Simulation summary

Br atom transfer from adsorbed SiBrCl to the Si-terminated TaSi2(10-12) surface, leaving SiCl*
functional: harmonic transition-state theory on optB88-vdW//rev-vdW-DF2
remark: the same calculation in rev-vdW-DF2 missed its lab check on barriers
log10 of the forward rate coefficient in s⁻¹ at 200 °C: 10.7
log10 of the forward rate coefficient in s⁻¹ at 300 °C: 11.1
log10 of the forward rate coefficient in s⁻¹ at 400 °C: 11.3
log10 k_b (s⁻¹ per site, unit coverages) at 300 °C: 5.1

the reaction Al(CH3CH(CH3)O)(C2H5)* → Al(C2H5)* + CH3CH(CH3)O* on Al-terminated Al3Ti(110)
functional: harmonic transition-state theory on r²SCAN+rVV10//rev-vdW-DF2
remark: the same calculation in rev-vdW-DF2 missed its lab check on barriers; the saddle has no imaginary mode on a rigid slab
log10 of the forward rate coefficient in s⁻¹ at 200 °C: 6.6
log10 of the forward rate coefficient in s⁻¹ at 300 °C: 7.6
log10 of the forward rate coefficient in s⁻¹ at 400 °C: 8.3
log10 k_b (s⁻¹ per site, unit coverages) at 300 °C: 10.3

AlH(CH3)2Cl* → Al(CH3)2Cl* + H* step on the Al-terminated γ-TiAl(110) slab
functional: harmonic transition-state theory on RPBE//rev-vdW-DF2
remark: a bond is so stretched that an adsorbate may be little more than its pieces; the saddle has no imaginary mode on a rigid slab
log10 of the forward rate coefficient in s⁻¹ at 200 °C: 12.2
log10 of the forward rate coefficient in s⁻¹ at 300 °C: 12.2
log10 of the forward rate coefficient in s⁻¹ at 400 °C: 12.2

dissociation of SiH2N(C(CH3)(NCH3))(CH3)* into Me-amd* and SiH2* on Ru(0001), Me-amd: N,N'-dimethylacetamidinate
functional: harmonic transition-state theory on RPBE//rev-vdW-DF2
log10 of the forward rate coefficient in s⁻¹ at 200 °C: 13.0
log10 of the forward rate coefficient in s⁻¹ at 300 °C: 13.1
log10 of the forward rate coefficient in s⁻¹ at 400 °C: 13.1
log10 k_b (s⁻¹ per site, unit coverages) at 300 °C: 7.9

conversion of cyclo[CH(SiCl3)CHCHCHCH]* to cyclo[CH(SiCl2)CHCHCHCH]* + Cl* over IrSi(011) (Si-terminated, axes chosen so that b < a < c)
functional: harmonic transition-state theory on rev-vdW-DF2
remark: this method missed its lab check on barriers; the barrier may be too low, as DFT didn't follow the whole path
log10 of the forward rate coefficient in s⁻¹ at 200 °C: -2.7
log10 of the forward rate coefficient in s⁻¹ at 300 °C: 0.1
log10 of the forward rate coefficient in s⁻¹ at 400 °C: 2.0
log10 k_b (s⁻¹ per site, unit coverages) at 300 °C: -14.6
log10 of the reaction probability per gas-surface collision at 300 °C: -3.8

reaction Al(N(CH3)2)2(CH3O)* → Al(N(CH3)2)2* + CH3O* on Al-terminated Al3Ta(110)
functional: harmonic transition-state theory on rev-vdW-DF2
remark: this method missed its lab check on barriers
log10 of the forward rate coefficient in s⁻¹ at 200 °C: 6.3
log10 of the forward rate coefficient in s⁻¹ at 300 °C: 7.6
log10 of the forward rate coefficient in s⁻¹ at 400 °C: 8.6
log10 k_b (s⁻¹ per site, unit coverages) at 300 °C: 10.9
log10 of the reaction probability per gas-surface collision at 300 °C: 0.0

Cl–H bond cleavage in adsorbed HCl on Mo(321), leaving Cl* and H*
functional: harmonic transition-state theory on optB88-vdW//rev-vdW-DF2
remark: the same calculation in rev-vdW-DF2 missed its lab check on barriers; no saddle, as the path falls straight to the products
log10 of the forward rate coefficient in s⁻¹ at 200 °C: 12.6
log10 of the forward rate coefficient in s⁻¹ at 300 °C: 12.6
log10 of the forward rate coefficient in s⁻¹ at 400 °C: 12.6
log10 k_b (s⁻¹ per site, unit coverages) at 300 °C: -11.3
log10 of the reaction probability per gas-surface collision at 300 °C: 0.0

decomposition of surface-bound CH3CH to surface-bound CH3C and hydrogen adatom on Ir(111)
functional: harmonic transition-state theory on RPBE//rev-vdW-DF2
remark: the saddle is mainly another motion than the bond's breaking
log10 of the forward rate coefficient in s⁻¹ at 200 °C: 12.6
log10 of the forward rate coefficient in s⁻¹ at 300 °C: 12.6
log10 of the forward rate coefficient in s⁻¹ at 400 °C: 12.6
log10 k_b (s⁻¹ per site, unit coverages) at 300 °C: 3.3

bond scission in adsorbed C2H4 to give 2 CH2* on Cu(111)
functional: harmonic transition-state theory on r²SCAN+rVV10//rev-vdW-DF2
remark: the same calculation in rev-vdW-DF2 missed its lab check on barriers; the saddle has no imaginary mode on a rigid slab
log10 of the forward rate coefficient in s⁻¹ at 200 °C: -3.6
log10 of the forward rate coefficient in s⁻¹ at 300 °C: -0.7
log10 of the forward rate coefficient in s⁻¹ at 400 °C: 1.2
log10 k_b (s⁻¹ per site, unit coverages) at 300 °C: 10.7
log10 of the reaction probability per gas-surface collision at 300 °C: -10.9

*SiH3Cl → *SiH3 + *Cl on t-MoSi2(112) (tetragonal phase, Si-terminated)
functional: harmonic transition-state theory on RPBE//rev-vdW-DF2
remark: the reactant is unbound in this method, so this means little
log10 of the forward rate coefficient in s⁻¹ at 200 °C: 6.0
log10 of the forward rate coefficient in s⁻¹ at 300 °C: 6.9
log10 of the forward rate coefficient in s⁻¹ at 400 °C: 7.6

reaction Rh(acac)3* → Rh(CH3C(O)CHC(CH2)O)(acac)2* + H* on Rh(111) precovered with 7.6 H per nm², 1.57 nm² cell, acac: acetylacetonate
functional: harmonic transition-state theory on r²SCAN+rVV10//rev-vdW-DF2
remark: the same calculation in rev-vdW-DF2 missed its lab check on clean surfaces' barriers; the slab's lower magnetic state isn't used; may be too fast, as any rise to the separated fragments isn't counted
log10 of the forward rate coefficient in s⁻¹ at 200 °C: 8.2
log10 of the forward rate coefficient in s⁻¹ at 300 °C: 9.0
log10 of the forward rate coefficient in s⁻¹ at 400 °C: 9.6

reaction cyclo[CCCCHCHCH]* → CCHCHCHCC* on Si-terminated tetragonal WSi2(112)
functional: harmonic transition-state theory on rev-vdW-DF2
remark: this method missed its lab check on barriers; the barrier may be too low, as DFT didn't follow the whole path
log10 of the forward rate coefficient in s⁻¹ at 200 °C: -16.5
log10 of the forward rate coefficient in s⁻¹ at 300 °C: -11.2
log10 of the forward rate coefficient in s⁻¹ at 400 °C: -7.5
log10 k_b(300 °C) in s⁻¹, backward reaction: -4.3

Al(N(CH3)2)2* → Al(N(CH3)2)* + N(CH3)2* on the Al/Co-terminated CoAl(110) surface
functional: harmonic transition-state theory on RPBE//rev-vdW-DF2
log10 of the forward rate coefficient in s⁻¹ at 200 °C: 8.6
log10 of the forward rate coefficient in s⁻¹ at 300 °C: 9.5
log10 of the forward rate coefficient in s⁻¹ at 400 °C: 10.1
log10 k_b (s⁻¹ per site, unit coverages) at 300 °C: 8.0

CH2NH* → CH2* + NH* on the Si-terminated ZrSi2(021) surface (c < a < b)
functional: harmonic transition-state theory on RPBE//rev-vdW-DF2
log10 of the forward rate coefficient in s⁻¹ at 200 °C: 4.0
log10 of the forward rate coefficient in s⁻¹ at 300 °C: 5.7
log10 of the forward rate coefficient in s⁻¹ at 400 °C: 6.9
log10 k_b (s⁻¹ per site, unit coverages) at 300 °C: -3.4
log10 of the reaction probability per gas-surface collision at 300 °C: -2.6

elementary step CH2CHCH* → C2H2* + CH2* on Si-terminated RhSi(011) in the MnP structure (b < a < c setting)
functional: harmonic transition-state theory on RPBE//rev-vdW-DF2
log10 of the forward rate coefficient in s⁻¹ at 200 °C: -6.0
log10 of the forward rate coefficient in s⁻¹ at 300 °C: -2.6
log10 of the forward rate coefficient in s⁻¹ at 400 °C: -0.3
log10 k_b (s⁻¹ per site, unit coverages) at 300 °C: 3.3

the reaction CHNH* → CH* + NH* on Si-terminated C49-TiSi2(021) (axes a < c < b)
functional: harmonic transition-state theory on RPBE//rev-vdW-DF2
log10 of the forward rate coefficient in s⁻¹ at 200 °C: 5.0
log10 of the forward rate coefficient in s⁻¹ at 300 °C: 6.4
log10 of the forward rate coefficient in s⁻¹ at 400 °C: 7.4
log10 k_b (s⁻¹ per site, unit coverages) at 300 °C: -3.3

reaction cyclo[CH(SiH3)CHCHCHCH]* → (Cp)* + SiH3* on Sc/Si-terminated ScSi(010) (axes c < a < b)
functional: harmonic transition-state theory on r²SCAN+rVV10//rev-vdW-DF2
remark: the same calculation in rev-vdW-DF2 missed its lab check on barriers; the program warned about an electronic state
log10 of the forward rate coefficient in s⁻¹ at 200 °C: 8.7
log10 of the forward rate coefficient in s⁻¹ at 300 °C: 9.5
log10 of the forward rate coefficient in s⁻¹ at 400 °C: 10.1

AlCl2F* → AlCl2* + F* on Al/Rh-terminated RhAl(110)
functional: harmonic transition-state theory on RPBE//rev-vdW-DF2
log10 of the forward rate coefficient in s⁻¹ at 200 °C: 6.8
log10 of the forward rate coefficient in s⁻¹ at 300 °C: 8.0
log10 of the forward rate coefficient in s⁻¹ at 400 °C: 8.8
log10 k_b (s⁻¹ per site, unit coverages) at 300 °C: 10.8
log10 of the reaction probability per gas-surface collision at 300 °C: -0.2

reaction CpH* → (Cp)* + H* on Ni/Si-terminated NiSi(010) (axes b < a < c)
functional: harmonic transition-state theory on r²SCAN+rVV10//rev-vdW-DF2
remark: the same calculation in rev-vdW-DF2 missed its lab check on barriers
log10 of the forward rate coefficient in s⁻¹ at 200 °C: 4.6
log10 of the forward rate coefficient in s⁻¹ at 300 °C: 6.2
log10 of the forward rate coefficient in s⁻¹ at 400 °C: 7.3
log10 k_b (s⁻¹ per site, unit coverages) at 300 °C: 4.8
log10 of the reaction probability per gas-surface collision at 300 °C: 0.0

scission of surface-bound SiH2(CH3)2 into surface-bound SiH2CH3 and CH3 on Co(0001)
functional: harmonic transition-state theory on RPBE//rev-vdW-DF2
remark: the path may rise further; it probably has a faster way to split; only an estimate, as no saddle converged; further bonds break past the saddle; the reactant is unbound in this method, so this means little
log10 of the forward rate coefficient in s⁻¹ at 200 °C: 9.4
log10 of the forward rate coefficient in s⁻¹ at 300 °C: 9.9
log10 of the forward rate coefficient in s⁻¹ at 400 °C: 10.2

fragmentation of cyclo[C(CH2CH3)(SiCl)CHCHCHCH] into ethylcyclopentadienyl and SiCl (all species adsorbed) on the Ru/Si-terminated (110) plane of RuSi in its CsCl-type phase
functional: harmonic transition-state theory on RPBE//rev-vdW-DF2
log10 of the forward rate coefficient in s⁻¹ at 200 °C: 7.3
log10 of the forward rate coefficient in s⁻¹ at 300 °C: 8.5
log10 of the forward rate coefficient in s⁻¹ at 400 °C: 9.3
log10 k_b (s⁻¹ per site, unit coverages) at 300 °C: 8.7

reaction Mo(OH)* → Mo* + OH* on Mo/N-terminated β-Mo2N(001)
functional: harmonic transition-state theory on r²SCAN+rVV10//rev-vdW-DF2
remark: the same calculation in rev-vdW-DF2 missed its lab check on barriers
log10 of the forward rate coefficient in s⁻¹ at 200 °C: 1.9
log10 of the forward rate coefficient in s⁻¹ at 300 °C: 3.6
log10 of the forward rate coefficient in s⁻¹ at 400 °C: 4.8
log10 k_b (s⁻¹ per site, unit coverages) at 300 °C: 11.9

reaction Ni(Me-amd)* + H* → Ni* + HMe-amd* on Ni(111), HMe-amd: N,N'-dimethylacetamidine, Me-amd: N,N'-dimethylacetamidinate
functional: harmonic transition-state theory on rev-vdW-DF2
remark: this method missed its lab check on barriers
log10 of the site-normalized forward rate constant in s⁻¹ at unit coverages, 200 °C: 1.4
log10 of the site-normalized forward rate constant in s⁻¹ at unit coverages, 300 °C: 3.6
log10 of the site-normalized forward rate constant in s⁻¹ at unit coverages, 400 °C: 5.2
log10 k_b (s⁻¹ per site, unit coverages) at 300 °C: 9.5

elementary step SiClI3* → SiClI2* + I* on the Ni-terminated (100) surface of δ-Ni2Si (axes b < a < c)
functional: harmonic transition-state theory on RPBE//rev-vdW-DF2
remark: the saddle has no imaginary mode on a rigid slab; the barrier may be too low, as DFT didn't follow the whole path; the saddle is mainly another motion than the bond's breaking
log10 of the forward rate coefficient in s⁻¹ at 200 °C: 12.0
log10 of the forward rate coefficient in s⁻¹ at 300 °C: 12.1
log10 of the forward rate coefficient in s⁻¹ at 400 °C: 12.2
log10 of the reaction probability per gas-surface collision at 300 °C: -1.1

I loss from SiI3CH3* to give SiI2CH3* and I* on the Si-terminated (210) facet of TiSi (axis convention b < c < a)
functional: harmonic transition-state theory on rev-vdW-DF2
remark: this method missed its lab check on barriers; an adsorbate has partly split; the saddle is mainly another motion than the bond's breaking
log10 of the forward rate coefficient in s⁻¹ at 200 °C: 11.9
log10 of the forward rate coefficient in s⁻¹ at 300 °C: 12.0
log10 of the forward rate coefficient in s⁻¹ at 400 °C: 12.0

H atom transfer from adsorbed SiH2Cl to the Si-terminated Mo5Si3(110) surface, leaving SiHCl*
functional: harmonic transition-state theory on r²SCAN+rVV10//rev-vdW-DF2
remark: the same calculation in rev-vdW-DF2 missed its lab check on barriers
log10 of the forward rate coefficient in s⁻¹ at 200 °C: 5.2
log10 of the forward rate coefficient in s⁻¹ at 300 °C: 6.7
log10 of the forward rate coefficient in s⁻¹ at 400 °C: 7.7
log10 k_b (s⁻¹ per site, unit coverages) at 300 °C: 5.7

reaction CuCl* → Cu* + Cl* on Al-terminated θ-CuAl2(001) precovered with 6.8 CH3 per nm², periodic surface cell of 1.46 square nanometres
functional: harmonic transition-state theory on RPBE//rev-vdW-DF2
remark: the surface itself rearranges; the layer rearranges into a higher form than its reference, and a lower one may exist; an adsorbed state may be short-lived; the saddle has no imaginary mode on a rigid slab
log10 of the forward rate coefficient in s⁻¹ at 200 °C: 5.0
log10 of the forward rate coefficient in s⁻¹ at 300 °C: 6.2
log10 of the forward rate coefficient in s⁻¹ at 400 °C: 7.1

the reaction TiI* + H* → Ti* + HI* on N/Ti-terminated TiN(100)
functional: harmonic transition-state theory on r²SCAN+rVV10//rev-vdW-DF2
remark: the same calculation in rev-vdW-DF2 missed its lab check on barriers; no saddle, and the path may rise further
log10 of the site-normalized forward rate constant in s⁻¹ at unit coverages, 200 °C: -16.5
log10 of the site-normalized forward rate constant in s⁻¹ at unit coverages, 300 °C: -11.2
log10 of the site-normalized forward rate constant in s⁻¹ at unit coverages, 400 °C: -7.5

the reaction Al(acac)Cl2* → AlCl2* + acac* on Al/Ir-terminated IrAl(110), acac: acetylacetonate
functional: harmonic transition-state theory on optB88-vdW//rev-vdW-DF2
remark: the same calculation in rev-vdW-DF2 missed its lab check on barriers
log10 of the forward rate coefficient in s⁻¹ at 200 °C: 4.1
log10 of the forward rate coefficient in s⁻¹ at 300 °C: 6.0
log10 of the forward rate coefficient in s⁻¹ at 400 °C: 7.3
log10 k_b (s⁻¹ per site, unit coverages) at 300 °C: 9.2
log10 of the reaction probability per gas-surface collision at 300 °C: -0.1

reaction Al(C2H5)2(MeCp)* → Al(C2H5)(MeCp)* + C2H5* on Al/Sc-terminated Al3Sc(111)
functional: harmonic transition-state theory on optB88-vdW//rev-vdW-DF2
remark: the same calculation in rev-vdW-DF2 missed its lab check on barriers
log10 of the forward rate coefficient in s⁻¹ at 200 °C: 6.7
log10 of the forward rate coefficient in s⁻¹ at 300 °C: 7.7
log10 of the forward rate coefficient in s⁻¹ at 400 °C: 8.4
log10 k_b (s⁻¹ per site, unit coverages) at 300 °C: 7.2
log10 of the reaction probability per gas-surface collision at 300 °C: 0.0